Computed values

monoclinic CuPdSe2 (C2/m, #12) was studied in HSE, where its theoretical energy gap equals 0.00 eV.